Calculations on Al2InGaP3Sb in Amm2 with HSE06 yield a polycrystalline shear modulus in the Voigt-Reuss-Hill approximation of 42.09 GPa, a Young's modulus (Voigt–Reuss–Hill average) of 106.2 GPa, a ΔH_mix relative to In3GaP3Sb (Amm2) and Al3GaP3Sb (Amm2) of -10.16 meV atom⁻¹, a Poisson's ratio (Voigt–Reuss–Hill average) of 0.262, an empirical Vickers hardness estimate of 6.356 GPa and a v_L (polycrystal) of 5.733 km/s.